First-principles data

Q: What does r2SCAN+rVV10 give for InCs4SbCl12 in P4/mmm, no. 123?
A: The Cs 5p electron count per atom (filled states) is 6.0, the cesium 5p band centre (filled states only, valence band top at zero) is -6.09 eV, the In 5s electron count per atom (filled states) is 0.8, the indium 5s band centre (filled states only, valence band top at zero) is -5.47 eV, the In 5p electron count per atom (filled states) is 1.4 and the Sb 5s electron count per atom (filled states) is 1.3.

Q: What does r2SCAN give for V5Zn in Cmmm?
A: The intensity reflection coefficient at 450 nm is 50 %, the intensity reflection coefficient at 550 nm is 52 %, the intensity reflection coefficient at 633 nm is 54 % and the intensity reflection coefficient at 650 nm is 55 %.

Q: What does r2SCAN+rVV10 give for Hg2SeO2F2 in P2/c, no. 13?
A: The volume per atom is 17.3 Å³/atom.

Q: What does r2SCAN give for Ga2PtTi in P4/mmm, no. 123?
A: The intensity reflection coefficient at 450 nm is 46 %, the intensity reflection coefficient at 550 nm is 52 %, the intensity reflection coefficient at 633 nm is 52 % and the intensity reflection coefficient at 650 nm is 52 %.

Task: estimate the r2SCAN result for NbFeOsAl in F-43m.
Answer: density of states effective mass for electrons 0.49 m0, effective density of states in the conduction band at 300 K 8.7e+18 cm⁻³, spacing of the two lowest CBs 0.54 eV, effective mass (holes) 0.60 m0, valence-band density-of-states effective mass 1.2 m0 and valence-band effective DOS at 300 K 3.2e+19 cm⁻³

Q: What does r2SCAN give for SnMoV2 in P4/mmm, no. 123?
A: The V 3d contribution to N(EF) in states per eV per V atom is 0.94, the Mo 4d contribution to N(EF) in states per eV per Mo atom is 0.24, the Sn 5s contribution to N(EF) in states per eV per Sn atom is 0.010 and the Sn 5p contribution to N(EF) in states per eV per Sn atom is 0.095.

Q: What does r2SCAN give for ordered Rb0.25K0.75F in Cmmm, no. 65?
A: The CBM effective mass is 0.53 m0.

Task: estimate the r2SCAN result for CuNaSe3 in C2/c, no. 15.
Answer: volume per atom 23.5 Å³/atom

Q: What does r2SCAN give for Sn2InAu2 in P21/m, no. 11?
A: The average Bader volume of Au is 25.0 Å³, the average Bader volume of In is 19.4 Å³ and the average Bader volume of Sn is 24.4 Å³.

Task: estimate the r2SCAN result for VNi2P3 in Pmc21.
Answer: average Bader volume of V 8.9 Å³, average Bader volume of Ni 10.1 Å³ and average Bader volume of P 14.7 Å³

Q: What does r2SCAN+rVV10 shifted to the HSE06 gap give for Rb5PTe in P4/mmm?
A: The calculated blueshift of the absorption onset from the bandgap is 0.30 eV, the threshold energy for direct absorption of 10 per micrometer is 2.30 eV, the 589 nm absorption coefficient due to k-conserving transitions is 7.2 per μm and the photovoltaic efficiency limit of a 0.5 μm film from direct optical transitions is 18.1 %.

Q: What does r2SCAN+rVV10 give for InLaSe2 in Amm2, no. 38?
A: The ΔEf is -1.61 eV per atom.